Computed values

Formula & Symmetry & System & Theory & Result \\
\hline
MgZr5N6 & C2/m & wavelength: 633, thickness: 10 & r2SCAN meta-GGA & redness a* -9; yellowness b* 52; chroma C* 53; share of sunlight that a flat surface absorbs 30 %; transmittance of daylight through a film 10 nm thick 70 %; width of the hyperbolic range of photon energy 0.00 eV \\
Ta$_2$GaC MAX phase & - & - & RPBE & adsorption energy of H by RPBE -0.98 eV; adsorption energy of N by RPBE -2.14 eV; adsorption energy of H less that of N by RPBE 1.161 eV \\
digadolinium carbide & R-3m & (10-17) face & r2SCAN+rVV10 & work function 2.84 eV \\
CsGaS$_2$-mC16 & - & gap: HSE06, wavelength: 589, thickness: 500 & r2SCAN with independent particles and HSE06's gap, at long wavelengths & long-wave refractive index by independent particles 1.96; long-wave birefringence by independent particles 0.110 \\